Task: estimate the hybrid DFT (HSE06) result for indium-site molybdenum complexed with an indium vacancy in bixbyite diindium trioxide (charge +1, spin 1/2, on the In site with 6 O at a mean 2.18 Å and the In site with 6 O at a mean 2.19 Å, about C1 symmetry, nucleus: Mo with 6 O at 1.75 to 2.20 Å, part of the defect, 5.45 Å from the atom with the most spin) (remark: not checked against measurements; this charge is never the stable one).
Answer: ⁹⁵Mo nuclear quadrupole coupling constant -6.92 MHz and asymmetry parameter η 0.37

Q: What does hybrid DFT (HSE06) give for Mo on Ti's site in rutile TiO2 (P42/mnm) (charge -1, spin 3/2, about D2h symmetry, nucleus: Mo with 6 O at 2.05 to 2.06 Å, part of the defect and with the most spin) (remark: not checked against measurements)?
A: The ⁹⁵Mo nuclear quadrupole coupling constant is -1.97 MHz and the asymmetry parameter η is 0.40.